Calculated properties

formula  system  method  remark  ionization energy [eV]
MnI₂  two-dimensional crystal, uniaxial ε = -1% along the shortest lattice translation  DFT-PBEsol  -  5.3
TiSe2  sheet, on the lattice of HfSe2  hybrid DFT (HSE06)  -  5.9
MnCdCl₄  two-dimensional crystal, constrained to the MgCdCl₄ lattice  hybrid DFT (HSE06)  -  7.8
WPI  two-dimensional crystal, constrained to the WPBr lattice  DFT-PBE  doubtful  5.5
AlBAs₂  two-dimensional crystal  PBEsol+SOC  -  5.2
MoWTe₃S  two-dimensional crystal  WC  -  4.9
GaSe  two-dimensional crystal, uniaxially strained by +1% along a shortest lattice vector, transverse dimensions unchanged  HSE06@PBE  -  6.3
CuI  two-dimensional crystal, +1.5% in-plane uniaxial strain perpendicular to the shortest lattice vector  HSEsol  -  5.8
SnSb₂S₂Te₂  two-dimensional crystal  HSE06@PBE  doubtful  4.7
BiInSe₃  two-dimensional crystal  DFT (r2SCAN)  -  6.0
MoS₂  two-dimensional crystal, in-plane strain: +4%, biaxial  DFT-PBE  -  5.7
Hf₂ZrTiN₄Br₄  two-dimensional crystal, in-plane strain: +0.75%, biaxial  DFT (LDA)  doubtful  6.6